Simulation summary

| Compound | Symmetry | System | Method | Lowest optical phonon frequency at Γ (imaginary shown as negative) [cm^-1] |
|---|---|---|---|---|
| CaMg2PBi | P3m1 | +1.2% biaxial strain in the (11-20) plane | MACE-MPA-0+D3(BJ) (machine-learned potential) | 100.4 |